First-principles data

formula, space group, method, remark, bulk modulus B [GPa]
VHfCN, R3m, MACE-MPA-0 (machine-learned potential), -, 245
MgCoO2, Pmn21, MACE-MPA-0 (machine-learned potential), not the ground state, 128